* Cs2InGaBr6 (Fm-3m): HSE06 calculated minimum direct energy gap 1.39 eV
* LiZnPS₄ (P-42c): HSE06 calculated minimum direct energy gap 4.12 eV
* Ge(SO4)2 (P21/c): r2SCANh calculated minimum direct energy gap 4.44 eV, calculated density 3.51 g/cc; vs measured: Ge(SO4)2 (phase not stated): density 3.92 g/cm³
* LiFeP₂S₆ (C2): HSE06 calculated minimum direct energy gap 2.08 eV
* Ba₂ThTiO₆ (Fm-3m): r2SCANh calculated minimum direct energy gap 4.32 eV, calculated density 7.01 g/cc, formation energy with respect to competing phases 79 meV per atom
* Cs₆Fe₂Cl₇F₅ (P4/mmm): r2SCAN+U+rVV10 calculated minimum direct energy gap 2.22 eV
* Li₂MgO₂ (Fdd2): HSE06 calculated minimum direct energy gap 5.69 eV
* LiAgSe (P4/nmm): HSE06 calculated minimum direct energy gap 1.60 eV
* zinc-blende MnTe: r2SCAN calculated minimum direct energy gap 2.01 eV; vs measured: MnTe (zincblende, F-43m): band gap 3.2 eV (film)
* Lu₂NbO₅(OH) (P2₁/c): r2SCAN calculated minimum direct energy gap 3.15 eV
* Mg₂B₆O₁₁ (C2): r2SCAN0 calculated minimum direct energy gap 10.07 eV, calculated density 3.34 g/cc
* CrOCl (Pmmn): HSE06 calculated minimum direct energy gap 3.52 eV; vs measured: band gap 2.8 eV